In$_3$AlN$_2$As$_2$ (010) surface in Cm, 5.5-Å-thick slab
functional: GGA-PBEsol
IP: 4.99 eV

delafossite PtCoO$_2$
functional: vdW-DF-cx
density of electronic states g(E) within roughly 0.4 eV on either side of the Fermi level: 0.288 states/eV per atom

Sr$_5$Bi$_2$O$_2$ in P4/mmm
functional: SCAN
cell volume per atom: 28.9 Å3/atom

Zr$_8$Au (100) surface in I4/mmm, 4.8-Å-thick slab
functional: BEEF-vdW
remark: doubtful: it includes the strain energy of another functional's geometry
specific surface energy: 1.85 J/m^2